* Nb<sub>2</sub>Ru (001) surface (I4/mmm, No. 139), 19.1 Å film: r2SCAN mean density of states in a window of roughly ±0.2 eV centred on E<sub>F</sub> 1.188 states/eV per atom
* Zr<sub>4</sub>PtGa (101) surface (P4/mcc, No. 124), 8.4 Å film: LDA mean density of states in a window of roughly ±0.2 eV centred on E<sub>F</sub> 1.135 states/eV per atom
* SrZnRhSn2 (P4/nmm), (100) surface, 4.6 Å film: r2SCAN (remark: doubtful) mean density of states in a window of roughly ±0.2 eV centred on E<sub>F</sub> 0.473 states/eV per atom
* ZrRh3Zn2 (P-3m1), (10-10) surface, 11.3 Å film: PBEsol mean density of states in a window of roughly ±0.2 eV centred on E<sub>F</sub> 0.452 states/eV per atom
* PdIn<sub>4</sub> (001) surface (P4/nbm, No. 125), 11.6 Å film: EV93 mean density of states in a window of roughly ±0.2 eV centred on E<sub>F</sub> 0.387 states/eV per atom
* LaNi9In2 (P4/mbm), (100) surface, 12.3 Å film: AM05 mean density of states in a window of roughly ±0.2 eV centred on E<sub>F</sub> 1.428 states/eV per atom, spin polarization near E<sub>F</sub> -27.50 %, highest spin moment of any atom 0.234 μ_B
* Hf<sub>5</sub>CN<sub>4</sub> (100) surface (C2/m, No. 12), 9.2 Å film: PBEsol mean density of states in a window of roughly ±0.2 eV centred on E<sub>F</sub> 0.283 states/eV per atom
* V<sub>2</sub>MoAu (P4/nmm, No. 129): HSE03 mean density of states in a window of roughly ±0.2 eV centred on E<sub>F</sub> 0.643 states/eV per atom
* RhPtPd4, (001) film, about 13 Å thick (on the ordered crystal's own axes): vdW-DF-C09 mean density of states in a window of roughly ±0.2 eV centred on E<sub>F</sub> 2.212 states/eV per atom
* Pt<sub>4</sub>In (100) surface (I4/m, No. 87), 9.4 Å film: HSE06 mean density of states in a window of roughly ±0.2 eV centred on E<sub>F</sub> 0.455 states/eV per atom
* Nb<sub>5</sub>V (110) surface (C2/m, No. 12), 12.2 Å film: r2SCAN mean density of states in a window of roughly ±0.2 eV centred on E<sub>F</sub> 1.233 states/eV per atom
* IrPtSi (F-43m): vdW-DF mean density of states in a window of roughly ±0.2 eV centred on E<sub>F</sub> 0.304 states/eV per atom, average Fermi velocity 10.27 10⁵ m/s
* UPdGa (P-62m, No. 189): PBEsol mean density of states in a window of roughly ±0.2 eV centred on E<sub>F</sub> 1.822 states/eV per atom, spin polarization near E<sub>F</sub> 69.32 %, highest spin moment of any atom 1.822 μ_B
* Ni<sub>2</sub>Cu (C2/c, No. 15): WC mean density of states in a window of roughly ±0.2 eV centred on E<sub>F</sub> 1.571 states/eV per atom, spin polarization near E<sub>F</sub> -75.04 %, highest spin moment of any atom 0.469 μ_B
* MgNi<sub>2</sub>P<sub>2</sub> (100) surface (I4/mmm, No. 139), 11.5 Å film: OFR2 mean density of states in a window of roughly ±0.2 eV centred on E<sub>F</sub> 0.428 states/eV per atom
* Nb3N2 (R-3c), (10-11) surface, 8.7 Å film: HSE06 mean density of states in a window of roughly ±0.2 eV centred on E<sub>F</sub> 0.226 states/eV per atom
* Au<sub>3</sub>In<sub>4</sub>Bi<sub>3</sub> (11-20) surface (P3m1, No. 156), 6.7 Å film: r2SCAN (remark: doubtful) mean density of states in a window of roughly ±0.2 eV centred on E<sub>F</sub> 0.241 states/eV per atom
* MgY<sub>4</sub>Te<sub>5</sub> (I4/m, No. 87): HISS mean density of states in a window of roughly ±0.2 eV centred on E<sub>F</sub> 0.474 states/eV per atom
* PtPd2Te3Se3 (P3m1), (11-20) surface, 7.8 Å film: BEEF-vdW mean density of states in a window of roughly ±0.2 eV centred on E<sub>F</sub> 0.440 states/eV per atom
* CrAl<sub>8</sub> (I4/mmm, No. 139): PBEsol mean density of states in a window of roughly ±0.2 eV centred on E<sub>F</sub> 0.532 states/eV per atom, spin polarization near E<sub>F</sub> -1.55 %, highest spin moment of any atom 2.225 μ_B
* Ca<sub>2</sub>RhZn<sub>3</sub>, thin (10-10)-oriented layer, about 9 Å thick (on the ordered crystal's own axes): optB88-vdW mean density of states in a window of roughly ±0.2 eV centred on E<sub>F</sub> 0.579 states/eV per atom
* TaNbC2 (R3m), (11-20) surface, 4.6 Å film: PBEsol mean density of states in a window of roughly ±0.2 eV centred on E<sub>F</sub> 0.490 states/eV per atom
* ZnSn4 (Ccce): SG4 (remark: doubtful) mean density of states in a window of roughly ±0.2 eV centred on E<sub>F</sub> 0.407 states/eV per atom
* MnAu<sub>2</sub>Ag (100) surface (I-4m2, No. 119), 8.0 Å film: r2SCAN (remark: doubtful) mean density of states in a window of roughly ±0.2 eV centred on E<sub>F</sub> 0.399 states/eV per atom, spin polarization near E<sub>F</sub> -34.88 %